DFT results

Calculations on a loss peak (mostly the rock of CH3 bonded to C) in the infrared difference spectrum (after less before, reacting groups only, field normal to the surface, 20 cm-1 line width) of the step O-AlMe(OiPr)* + H2O → O-Al(OH)(OiPr)* + CH4 (earlier: AlMe2(OiPr) monomer binds at O-H and loses Me as CH4) on amorphous InGaZnO$_{4}$ with a surface OH density of 6.9 nm⁻² (1.2 nm² cell) with r2SCAN+rVV10 (remark: such values missed their lab check in r2SCAN+rVV10; one small patch, and a learned potential made the glass; the product may have lower forms) yield a vibrational frequency in the harmonic approximation of 1141 cm⁻¹.
With DFT-PBEsol, we obtain for the band of the Si-O stretch of OH bonded to Si (the 3rd highest in wavenumber of 3 such; 2 modes per cell) at the reacting site after the step O-SiHCl2* + H2O → O-SiHCl(OH)* + HCl (earlier: SiHCl3 binds at O-H and loses Cl as HCl) on amorphous SiO$_{2}$ with a surface OH density of 4.1 nm⁻² (1.5 nm² cell) (remark: such values missed their lab check in r2SCAN+rVV10; one small patch, and a learned potential made the glass; the product may have lower forms) an intensity-weighted harmonic frequency ΣI_iω_i/ΣI_i of 914 cm⁻¹.